Simulation summary

Compound & Symmetry & Case & Functional & Remark & Result \\
\hline
PbCl3 & Fm-3m & - & r²SCAN & - & cell volume per atom 38.7 A^3/atom \\
CsMg2Cd2As3 & P4mm & neutral Cs vacancy, 32-atom cell, from the pure elements & AM05 & doubtful: it includes the strain energy of another functional's geometry & energy of formation 3.03 eV \\